Computed values

| Crystal | System | Theory | Remark | log10(net TOF / s⁻¹) at 150 °C, without competing reactions | log10(net TOF / s⁻¹) at 250 °C, without competing reactions | log10(net TOF / s⁻¹) at 350 °C, without competing reactions | log10(net TOF / s⁻¹) at 450 °C, without competing reactions |
|---|---|---|---|---|---|---|---|
| a-Ta2O5 with an OH site density of 4.7 sites/nm² | reaction O-H* + Hf(OiPr)4 → O-Hf(OiPr)3* + iPrOH (Hf(OiPr)4 = tetraisopropoxohafnium), 1.27 nm² cell, gas at 10 Pa | transition-state theory on rev-vdW-DF2//r2SCAN+rVV10 | this method missed its lab check on sticking probabilities; an upper limit; no saddle was found; one patch of a glass that a learned potential made; the adsorbed molecule has a nearly broken bond; the path is probably at a poor site; the slab has a lower form | 4.1 | 4.1 | 4.0 | 4.0 |
| β-Si3N4(0001) slab carrying 6.0 OH and 6.0 NH surface groups per nm² | reaction BuSH → SBu* + H* (by S-H scission, opening one of the surface's Si-N bonds; BuSH = butanethiol), 1.50 nm² cell, gas at 10 Pa | transition-state theory on HSE06-D3(BJ)//r2SCAN+rVV10 | r2SCAN+rVV10 missed its lab check on sticking probabilities; a higher saddle may lie on the way; a lower path may exist; the product can fall back, so it assumes a further step that takes 1 s; the slab has a lower form; with estimated vibrations | -26.3 | -24.1 | -22.6 | -21.6 |